Computed values

According to DFT (r2SCAN), tetragonal Hf5Co2Au (I4/mcm) has a bare conduction-electron plasma energy E_p of 2.59 eV, a minimum principal-axis bare plasma energy ħω_p,min of 2.28 eV, a lowest-energy plasmon of 15.94 eV, a plasmonic quality factor −ε_1/ε_2 at 633 nm of 0.10, a solar-weighted absorptance of an optically thick sample of 43 % and a fraction of daylight transmitted by a 10-nm-thick film of 23 %.

At the DFT (r2SCAN) level, tetragonal BaAuAl (P4/nmm) shows a bare conduction-electron plasma energy E_p of 4.29 eV, a minimum principal-axis bare plasma energy ħω_p,min of 1.44 eV, a lowest-energy plasmon of 8.07 eV, a solar-weighted absorptance of an optically thick sample of 40 %, a fraction of daylight transmitted by a 10-nm-thick film of 25 % and a width of the energy range where the principal components of Re ε differ in sign of 0.26 eV.

At the DFT (r2SCAN) level, tetragonal VW5Al2 (P-4m2) shows a bare conduction-electron plasma energy E_p of 3.51 eV, a minimum principal-axis bare plasma energy ħω_p,min of 3.45 eV, a lowest-energy plasmon of 22.29 eV, a solar-weighted absorptance of an optically thick sample of 41 %, a fraction of daylight transmitted by a 10-nm-thick film of 15 % and a width of the energy range where the principal components of Re ε differ in sign of 0.00 eV.

According to DFT (r2SCAN), tetragonal CaAu2InAl (P4/nmm) has a bare conduction-electron plasma energy E_p of 5.47 eV, a minimum principal-axis bare plasma energy ħω_p,min of 3.66 eV, a lowest-energy plasmon of 10.65 eV, a plasmonic quality factor −ε_1/ε_2 at 633 nm of 0.79, a solar-weighted absorptance of an optically thick sample of 27 % and a fraction of daylight transmitted by a 10-nm-thick film of 28 %.

At the DFT (r2SCAN) level, tetragonal ordered Hf0.8Zr0.2Zn (P4/mmm) shows a bare conduction-electron plasma energy E_p of 2.42 eV, a minimum principal-axis bare plasma energy ħω_p,min of 2.28 eV, a lowest-energy plasmon of 15.94 eV, a solar-weighted absorptance of an optically thick sample of 44 %, a fraction of daylight transmitted by a 10-nm-thick film of 17 % and a width of the energy range where the principal components of Re ε differ in sign of 0.00 eV.

At the DFT (r2SCAN) level, cubic K2LiZnF6 (Fm-3m) shows a bare conduction-electron plasma energy E_p of 1.01 eV, a lowest-energy plasmon of 0.65 eV, a width of the transparency window above the plasmon of 0.09 eV, a solar-weighted absorptance of an optically thick sample of 83 %, a fraction of daylight transmitted by a 10-nm-thick film of 96 % and a ⟨ε_2^inter⟩ (800–2500 nm) of 2.7.

At the DFT (r2SCAN) level, monoclinic Au7Zn3Ga (C2/m) shows a bare conduction-electron plasma energy E_p of 6.49 eV, a minimum principal-axis bare plasma energy ħω_p,min of 5.94 eV, a plasmonic quality factor −ε_1/ε_2 at 633 nm of 1.3, a solar-weighted absorptance of an optically thick sample of 22 %, a fraction of daylight transmitted by a 10-nm-thick film of 25 % and a width of the energy range where the principal components of Re ε differ in sign of 0.00 eV.

According to DFT (r2SCAN), Sr2Pd6Ge (C2/m) has a bare conduction-electron plasma energy E_p of 3.50 eV, a minimum principal-axis bare plasma energy ħω_p,min of 3.14 eV, a plasmonic quality factor −ε_1/ε_2 at 633 nm of 0.24, a solar-weighted absorptance of an optically thick sample of 42 %, a fraction of daylight transmitted by a 10-nm-thick film of 32 % and a width of the energy range where the principal components of Re ε differ in sign of 0.00 eV.

At the r2SCAN+rVV10 level, tetragonal Ba2InBi2 (P4/mbm) shows a bare conduction-electron plasma energy E_p of 2.51 eV, a minimum principal-axis bare plasma energy ħω_p,min of 1.91 eV, a lowest-energy plasmon of 10.74 eV, a solar-weighted absorptance of an optically thick sample of 55 %, a fraction of daylight transmitted by a 10-nm-thick film of 30 % and a width of the energy range where the principal components of Re ε differ in sign of 0.00 eV.

At the DFT (r2SCAN) level, monoclinic Ti5Ta2Mo5 (C2/m) shows a bare conduction-electron plasma energy E_p of 4.02 eV, a minimum principal-axis bare plasma energy ħω_p,min of 3.02 eV, a lowest-energy plasmon of 11.46 eV, a plasmonic quality factor −ε_1/ε_2 at 633 nm of 0.10, a solar-weighted absorptance of an optically thick sample of 36 % and a fraction of daylight transmitted by a 10-nm-thick film of 18 %.

At the DFT (r2SCAN) level, tetragonal Fe2TiGe (P4/mmm) shows a bare conduction-electron plasma energy E_p of 4.31 eV, a minimum principal-axis bare plasma energy ħω_p,min of 3.93 eV, a lowest-energy plasmon of 18.35 eV, a solar-weighted absorptance of an optically thick sample of 42 %, a fraction of daylight transmitted by a 10-nm-thick film of 24 % and a width of the energy range where the principal components of Re ε differ in sign of 0.00 eV.

At the DFT (r2SCAN) level, tetragonal Mg5In4 (I4/mmm) shows a bare conduction-electron plasma energy E_p of 7.58 eV, a minimum principal-axis bare plasma energy ħω_p,min of 7.34 eV, a lowest-energy plasmon of 11.38 eV, a plasmonic quality factor −ε_1/ε_2 at 633 nm of 1.9, a solar-weighted absorptance of an optically thick sample of 13 % and a fraction of daylight transmitted by a 10-nm-thick film of 15 %.

According to DFT (r2SCAN), orthorhombic YScAg4 (Cmmm) has a bare conduction-electron plasma energy E_p of 4.09 eV, a minimum principal-axis bare plasma energy ħω_p,min of 3.85 eV, a lowest-energy plasmon of 10.65 eV, a solar-weighted absorptance of an optically thick sample of 48 %, a fraction of daylight transmitted by a 10-nm-thick film of 28 % and a width of the energy range where the principal components of Re ε differ in sign of 0.00 eV.

At the DFT (r2SCAN) level, orthorhombic TiNbCu4 (Immm) shows a bare conduction-electron plasma energy E_p of 4.48 eV, a minimum principal-axis bare plasma energy ħω_p,min of 3.44 eV, a lowest-energy plasmon of 14.87 eV, a plasmonic quality factor −ε_1/ε_2 at 633 nm of 0.12, a solar-weighted absorptance of an optically thick sample of 38 % and a fraction of daylight transmitted by a 10-nm-thick film of 12 %.

At the DFT (r2SCAN) level, orthorhombic Ca2MgPd2 (Immm) shows a bare conduction-electron plasma energy E_p of 5.12 eV, a minimum principal-axis bare plasma energy ħω_p,min of 4.57 eV, a lowest-energy plasmon of 7.44 eV, a plasmonic quality factor −ε_1/ε_2 at 633 nm of 0.86, a solar-weighted absorptance of an optically thick sample of 35 % and a fraction of daylight transmitted by a 10-nm-thick film of 47 %.

At the DFT (r2SCAN) level, cubic Ce3Ni6Si2 (Im-3m) shows a bare conduction-electron plasma energy E_p of 1.31 eV, a lowest-energy plasmon of 15.31 eV, a plasmonic quality factor −ε_1/ε_2 at 633 nm of 0.20, a solar-weighted absorptance of an optically thick sample of 40 %, a fraction of daylight transmitted by a 10-nm-thick film of 19 % and a ⟨ε_2^inter⟩ (800–2500 nm) of 49.

At the DFT (r2SCAN) level, tetragonal V5Fe4Ru (P4/mmm) shows a bare conduction-electron plasma energy E_p of 4.69 eV, a minimum principal-axis bare plasma energy ħω_p,min of 3.87 eV, a lowest-energy plasmon of 15.22 eV, a solar-weighted absorptance of an optically thick sample of 41 %, a fraction of daylight transmitted by a 10-nm-thick film of 21 % and a width of the energy range where the principal components of Re ε differ in sign of 0.00 eV.

At the DFT (r2SCAN) level, tetragonal BaPd2AuP (P4/nmm) shows a bare conduction-electron plasma energy E_p of 2.62 eV, a minimum principal-axis bare plasma energy ħω_p,min of 1.97 eV, a lowest-energy plasmon of 11.42 eV, a solar-weighted absorptance of an optically thick sample of 52 %, a fraction of daylight transmitted by a 10-nm-thick film of 31 % and a width of the energy range where the principal components of Re ε differ in sign of 0.00 eV.

According to DFT (r2SCAN), Ti3Mn2In (P4/mmm) has a bare conduction-electron plasma energy E_p of 2.69 eV, a minimum principal-axis bare plasma energy ħω_p,min of 1.28 eV, a lowest-energy plasmon of 14.69 eV, a solar-weighted absorptance of an optically thick sample of 43 %, a fraction of daylight transmitted by a 10-nm-thick film of 11 % and a width of the energy range where the principal components of Re ε differ in sign of 0.05 eV.

According to DFT (r2SCAN), tetragonal Ni5GeB2 (I4/mcm) has a bare conduction-electron plasma energy E_p of 3.74 eV, a minimum principal-axis bare plasma energy ħω_p,min of 3.19 eV, a lowest-energy plasmon of 21.37 eV, a plasmonic quality factor −ε_1/ε_2 at 633 nm of 0.29, a solar-weighted absorptance of an optically thick sample of 41 % and a fraction of daylight transmitted by a 10-nm-thick film of 31 %.

According to DFT (r2SCAN), orthorhombic HfNb (Imma) has a bare conduction-electron plasma energy E_p of 4.82 eV, a minimum principal-axis bare plasma energy ħω_p,min of 4.13 eV, a lowest-energy plasmon of 13.30 eV, a plasmonic quality factor −ε_1/ε_2 at 633 nm of 0.22, a solar-weighted absorptance of an optically thick sample of 36 % and a fraction of daylight transmitted by a 10-nm-thick film of 26 %.

At the DFT (r2SCAN) level, cubic Sc3Ni6In2 (Im-3m) shows a bare conduction-electron plasma energy E_p of 2.20 eV, a lowest-energy plasmon of 13.37 eV, a plasmonic quality factor −ε_1/ε_2 at 633 nm of 0.44, a solar-weighted absorptance of an optically thick sample of 37 %, a fraction of daylight transmitted by a 10-nm-thick film of 23 % and a ⟨ε_2^inter⟩ (800–2500 nm) of 48.

According to DFT (r2SCAN), tetragonal FePd2Au (P4/mmm) has a bare conduction-electron plasma energy E_p of 3.14 eV, a lowest-energy plasmon of 21.71 eV, a plasmonic quality factor −ε_1/ε_2 at 633 nm of 0.40, a solar-weighted absorptance of an optically thick sample of 32 %, a fraction of daylight transmitted by a 10-nm-thick film of 16 % and a ⟨ε_2^inter⟩ (800–2500 nm) of 60.

At the DFT (r2SCAN) level, orthorhombic YSc2PtAu2In3 (Amm2) shows a bare conduction-electron plasma energy E_p of 3.53 eV, a minimum principal-axis bare plasma energy ħω_p,min of 2.23 eV, a lowest-energy plasmon of 11.51 eV, a solar-weighted absorptance of an optically thick sample of 45 %, a fraction of daylight transmitted by a 10-nm-thick film of 23 % and a width of the energy range where the principal components of Re ε differ in sign of 0.25 eV.

At the DFT (r2SCAN) level, tetragonal SrRhZn3 (P4/nmm) shows a bare conduction-electron plasma energy E_p of 4.23 eV, a minimum principal-axis bare plasma energy ħω_p,min of 4.05 eV, a lowest-energy plasmon of 11.74 eV, a plasmonic quality factor −ε_1/ε_2 at 633 nm of 0.15, a solar-weighted absorptance of an optically thick sample of 43 % and a fraction of daylight transmitted by a 10-nm-thick film of 26 %.

At the DFT (r2SCAN) level, tetragonal TaPd12Sn3 (P4/mmm) shows a bare conduction-electron plasma energy E_p of 2.20 eV, a minimum principal-axis bare plasma energy ħω_p,min of 1.12 eV, a plasmonic quality factor −ε_1/ε_2 at 633 nm of 0.13, a solar-weighted absorptance of an optically thick sample of 37 %, a fraction of daylight transmitted by a 10-nm-thick film of 15 % and a width of the energy range where the principal components of Re ε differ in sign of 0.00 eV.

According to DFT (r2SCAN), BaSr2Au9 (R-3m) has a bare conduction-electron plasma energy E_p of 3.86 eV, a minimum principal-axis bare plasma energy ħω_p,min of 3.73 eV, a plasmonic quality factor −ε_1/ε_2 at 633 nm of 1.2, a solar-weighted absorptance of an optically thick sample of 33 %, a fraction of daylight transmitted by a 10-nm-thick film of 46 % and a width of the energy range where the principal components of Re ε differ in sign of 0.00 eV.

According to DFT (r2SCAN), tetragonal MnNi2PdN (P4/mmm) has a bare conduction-electron plasma energy E_p of 4.13 eV, a minimum principal-axis bare plasma energy ħω_p,min of 4.03 eV, a plasmonic quality factor −ε_1/ε_2 at 633 nm of 0.16, a solar-weighted absorptance of an optically thick sample of 46 %, a fraction of daylight transmitted by a 10-nm-thick film of 30 % and a width of the energy range where the principal components of Re ε differ in sign of 0.00 eV.

At the DFT (r2SCAN) level, trigonal HfZrInC (P-3m1) shows a bare conduction-electron plasma energy E_p of 3.98 eV, a minimum principal-axis bare plasma energy ħω_p,min of 1.85 eV, a lowest-energy plasmon of 14.97 eV, a solar-weighted absorptance of an optically thick sample of 48 %, a fraction of daylight transmitted by a 10-nm-thick film of 25 % and a width of the energy range where the principal components of Re ε differ in sign of 0.00 eV.

At the DFT (r2SCAN) level, tetragonal LaNi2P4 (I4/mmm) shows a bare conduction-electron plasma energy E_p of 3.37 eV, a minimum principal-axis bare plasma energy ħω_p,min of 2.66 eV, a lowest-energy plasmon of 15.82 eV, a solar-weighted absorptance of an optically thick sample of 52 %, a fraction of daylight transmitted by a 10-nm-thick film of 28 % and a width of the energy range where the principal components of Re ε differ in sign of 0.00 eV.

At the DFT (r2SCAN) level, orthorhombic La2Rh4Bi3 (Cmce) shows a bare conduction-electron plasma energy E_p of 2.39 eV, a minimum principal-axis bare plasma energy ħω_p,min of 2.15 eV, a lowest-energy plasmon of 11.63 eV, a solar-weighted absorptance of an optically thick sample of 46 %, a fraction of daylight transmitted by a 10-nm-thick film of 26 % and a width of the energy range where the principal components of Re ε differ in sign of 0.00 eV.

At the DFT (r2SCAN) level, monoclinic MgPd2In6 (C2/m) shows a bare conduction-electron plasma energy E_p of 5.85 eV, a minimum principal-axis bare plasma energy ħω_p,min of 5.17 eV, a lowest-energy plasmon of 11.82 eV, a plasmonic quality factor −ε_1/ε_2 at 633 nm of 0.82, a solar-weighted absorptance of an optically thick sample of 25 % and a fraction of daylight transmitted by a 10-nm-thick film of 18 %.